Calculated properties

Within MACE-MPA-0 (machine-learned potential), Zr$_2$NiAu (#26) is found to have a formation energy of -0.43 eV per atom.
Within vdW-DF-C09, Cu$_3$In$_2$Ge (#38) is found to have a volume of 16.5 Å³ per atom.
CsGeTaS$_5$ (#2) (under biaxial strain of +3.6% in the (001) plane) was studied in r2SCAN (remark: doubtful), where its mean electron effective mass equals 0.59 electron masses.
FeCoPd$_6$ (#123) was studied in EAM (force field), where its bulk modulus equals 200 GPa.